DFT results

We ran rMS-RPBEl on Rh3NiGa2 intermetallic in P-3m1, trigonal (remark: doubtful: it includes the strain energy of another functional's geometry) and found that its energy of formation is -0.54 eV per atom. We ran AM05 on copper titanium sulfide (Cu4TiS4) in I-42m, tetragonal and found that its energy of formation is -0.59 eV per atom. When Mo4Ir3Pt in Fmm2 is calculated with rev-vdW-DF2 (remark: doubtful: it includes the strain energy of another functional's geometry), the energy of formation is -0.34 eV per atom. We ran PET-OMat-S (machine-learned potential) on La2AsN in P4/mmm and found that its energy of formation is -1.10 eV per atom. When ScRhZnCd3 in R3m is calculated with DFT (PBEsol), the energy of formation is -0.17 eV per atom. We ran r2SCAN meta-GGA on ordered Sn0.25Ge0.75O2 in Cmmm, orthorhombic and found that its energy of formation is -1.84 eV per atom. When CaLa2SbN in P4/mmm, tetragonal is calculated with r2SCAN+SOC, the energy of formation is -1.21 eV per atom. When SnSi6C in P3m1 is calculated with AM05 (remark: doubtful: it includes the strain energy of another functional's geometry), the energy of formation is 0.41 eV per atom. When iridium bismuth sulfide (IrBiS) in Pca21, orthorhombic is calculated with PET-OMAD-S (machine-learned potential), the energy of formation is -0.30 eV per atom. When magnesium cadmium zinc sulfide (Mg3Cd2ZnS6) in P3m1, trigonal is calculated with r2SCAN meta-GGA, the energy of formation is -1.26 eV per atom. When NbVPt2 intermetallic in P4/mmm, tetragonal is calculated with DFT (PBEsol), the energy of formation is -0.62 eV per atom. When YRu2In2C in P4/mmm is calculated with optPBE-vdW, the energy of formation is -0.09 eV per atom. We ran HSE06 hybrid DFT on ZrGa2Al in I-4m2 and found that its energy of formation is -0.56 eV per atom. When Ta2PtPd intermetallic in Cmmm, orthorhombic is calculated with TM (remark: doubtful: it includes the strain energy of another functional's geometry), the energy of formation is -0.45 eV per atom. We ran DFT (PBEsol) on LaSnSbO6 in P312 and found that its energy of formation is -2.19 eV per atom. When Ga3Al4P6Bi in R3m, rhombohedral is calculated with r2SCAN meta-GGA, the energy of formation is -0.51 eV per atom.